Computed values

| Compound | Case | Theory | Remark | Result |
|---|---|---|---|---|
| bare TiN(100) | reaction Ru(EtCp)2 → C14H17Ru* + H* (by C-H scission, on the surface's metal atoms; Ru(EtCp)2 = bis(ethylcyclopentadienyl)ruthenium) at a full inhibitor layer of acetic acid (bound by AcOH → C2H3O2* + ½ H2; 5.6 per nm²), 1.78 nm² cell | optB88-vdW//r2SCAN+rVV10 | not checked against measurements; from a constrained structure, not a true saddle | E<sub>TS</sub> relative to the separated reactants 2.50 eV; activation barrier relative to the adsorbed state 3.26 eV; inhibitor-induced shift in transition-state energy (inhibited minus uninhibited surface, each at its best site) 2.28 eV |
| bare Cu(111) | reaction HfCp(NMe2)3 → C11H22HfN3* + H* (by C-H scission; HfCp(NMe2)3 = (cyclopentadienyl)tris(dimethylamido)hafnium) at a full inhibitor layer of hexanethiol (bound by HexSH → C6H13S* + ½ H2; 6.1 per nm²), less one molecule per cell,, 1.48 nm² cell | rev-vdW-DF2//r2SCAN+rVV10 | not checked against measurements; a lower path may exist; a surface atom is drawn up, over an unknown barrier; from a constrained structure, not a true saddle | E<sub>TS</sub> relative to the separated reactants 3.39 eV; activation barrier relative to the adsorbed state 3.92 eV; inhibitor-induced shift in transition-state energy (inhibited minus uninhibited surface, each at its best site) 3.74 eV |
| Mo (110), bare | reaction [C3H5O]* + MoCl5 → Cl* + [C3H5O]MoCl4* at a full inhibitor layer of acetone (bound by acetone → C3H5O* + ½ H2; 4.6 per nm²), simulation cell cross-section 1.54 nm² | r2SCAN+rVV10 | not checked against measurements; the top may be a constrained point on the way into the layer | E<sub>TS</sub> relative to the separated reactants -1.64 eV |
| amorphous HfO<sub>2</sub> film surface with an areal OH density of 6.7/nm² | reaction O-H* + Ru(EtCp)2 → O-Ru(EtCp)* + EtCpH (Ru(EtCp)2 = bis(ethylcyclopentadienyl)ruthenium) at a full inhibitor layer of 3-hexyne (bound by hexyne + H* → C6H11*; 2.5 per nm²), simulation cell cross-section 1.19 nm² | r2SCAN+rVV10 | not checked against measurements; from a constrained structure, not a true saddle; one patch of a glass that a learned potential made | E<sub>TS</sub> relative to the separated reactants 1.90 eV; activation barrier relative to the adsorbed state 2.67 eV; inhibitor-induced shift in transition-state energy (inhibited minus uninhibited surface, each at its best site) 1.22 eV |
| amorphous SiO<sub>2</sub> film surface with an areal OH density of 4.1/nm² | reaction O-H* + MoCp2H2 → O-MoH(C5H5)2* + H2 (MoCp2H2 = bis(cyclopentadienyl)dihydridomolybdenum), simulation cell cross-section 1.45 nm² | rev-vdW-DF2//r2SCAN+rVV10 | r2SCAN+rVV10 missed its lab check on barriers; a higher saddle may lie on the way; one patch of a glass that a learned potential made; the reference surface relaxed to a lower form; the slab has a lower form; the surface rearranged as it relaxed | E<sub>TS</sub> relative to the separated reactants 0.21 eV |
| hydroxylated alpha-Al<sub>2</sub>O<sub>3</sub> (0001) surface with 15.3 bridging OH groups per square nanometre | reaction O-H* + SiH(NMe2)3 → O-SiH(NMe2)2* + HNMe2 (first ligand exchange), periodic surface cell, 1.37 nm² | HSE06-D3(BJ)//r2SCAN+rVV10 | r2SCAN+rVV10 missed its lab check on barriers | E<sub>TS</sub> relative to separated reactants 0.66 eV; E<sub>b</sub>,rev referenced to the adsorbed products 1.92 eV |
| SiBCN (amorphous, 8 at% H, model formula Si<sub>28</sub>B<sub>24</sub>N<sub>54</sub>C<sub>8</sub>H<sub>10</sub>) | reaction Si-C + H2O → Si-OH + H-C of one molecule with one Si-C bond, averaged over 3 representative bonds | rev-vdW-DF2 on r2SCAN+rVV10 geometries | barely checked against measurements; the glass is a bond-switching model; this glass's gap and easiest reactions may be those of defects; probably about 0.2 eV too low, to judge by coupled cluster on molecules; many such bonds gave no path; at some sites the attacked bond doesn't fully break | TS energy (relative to the isolated molecule and bare glass) 2.81 eV; barrier to reaction from the molecule's energetically most favourable state beside the bond 1.82 eV |
| amorphous Si<sub>2</sub>N<sub>2</sub>O (1.7 NH<sub>2</sub>/nm², 3.4 OH/nm², 3.4 NH/nm²) | reaction O-H* + Ru(tmm)(CO)3 → O-Ru(CO)3(tmm·H)* (Ru(tmm)(CO)3 = tricarbonyl(trimethylenemethane)ruthenium) at a full inhibitor layer of (dimethylamino)trimethylsilane (bound by SiMe3(NMe2) + H* → SiC3H9* + C2H7N; 2.5 per nm²), simulation cell cross-section 1.18 nm² | optB88-vdW//r2SCAN+rVV10 | not checked against measurements; from a constrained structure, not a true saddle; its edge-sharing tetrahedra may be unusually reactive; one patch of a glass that a learned potential made; the slab has a lower form | E<sub>TS</sub> relative to the separated reactants 3.25 eV; activation barrier relative to the adsorbed state 3.86 eV; inhibitor-induced shift in transition-state energy (inhibited minus uninhibited surface, each at its best site) 3.14 eV |
| hydrogenated a-SiC containing 42 atom % H (Si<sub>40</sub>C<sub>44</sub>H<sub>60</sub> supercell) | reaction Si-Si + HCl → Si-Cl + H-Si of one molecule with one Si-Si bond, attack on one representative Si center with 1 H, 2 C and 1 Si neighbors, breaking its 2.39 Å bond to Si with 2 C and 2 Si neighbors at 95°, 115° and 130° to that bond | r2SCAN+rVV10 | barely checked against measurements; the glass is a bond-switching model; probably about 0.2 eV too low, to judge by coupled cluster on molecules; the highest of 2 saddles | TS energy (relative to the isolated molecule and bare glass) 2.31 eV; barrier to reaction from the molecule's energetically most favourable state beside the bond 1.93 eV |
| amorphous Si<sub>3</sub>N<sub>4</sub>, surface groups: 4.3 NH<sub>2</sub>/nm² + 4.3 NH/nm² | reaction [C2H3O2]* + Ru(tmm)(CO)3 → [C2H3O2]Ru(tmm)(CO)2* + CO (Ru(tmm)(CO)3 = tricarbonyl(trimethylenemethane)ruthenium) at a full inhibitor layer of acetic acid (bound by AcOH + NH2* → C2H3O2* + NH3; 4.3 per nm²), less one molecule per cell,, simulation cell cross-section 1.16 nm² | HSE06-D3(BJ)//r2SCAN+rVV10 | not checked against measurements; an unconfirmed saddle; its edge-sharing tetrahedra may be unusually reactive; one patch of a glass that a learned potential made; the slab has a lower form | E<sub>TS</sub> relative to the separated reactants 1.09 eV; activation barrier relative to the adsorbed state 1.76 eV |
| Co (0001), bare | reaction MoOF4 → MoF4* + O*, simulation cell cross-section 0.84 nm² | RPBE//r2SCAN+rVV10 | r2SCAN+rVV10 missed its lab check on barriers; a higher saddle may lie on the way; a lower path may exist; a structure isn't fully relaxed | E<sub>TS</sub> relative to the separated reactants 1.13 eV |
| hydrogenated amorphous silicon carbon nitride (SiCN:H) with 39 at.% H (model composition Si<sub>36</sub>N<sub>22</sub>C<sub>28</sub>H<sub>54</sub>) | reaction Si-CH3 + NH3 → Si-NH2 + CH4 of one molecule with one Si-CH3 bond, scission of a representative 1.87 Å bond, with 1 N and 3 C around the attacked silicon and 3 H and 1 Si around the leaving carbon, whose other bonds lie 105°, 113° and 116° from it | r2SCAN+rVV10 | barely checked against measurements; the glass is a bond-switching model; probably about 0.2 eV too low, to judge by coupled cluster on molecules | TS energy (relative to the isolated molecule and bare glass) 2.23 eV; barrier to reaction from the molecule's energetically most favourable state beside the bond 0.86 eV |